Computed values

With HSE06 at r2SCAN's lattice, we obtain for Cu on Zn's site next to Na on Zn's site in wurtzite ZnO (space group P63mc) (charge -1, Cs symmetry) an average distance between the defect Na atom and 4 neighboring O atoms of 2.192 angstrom.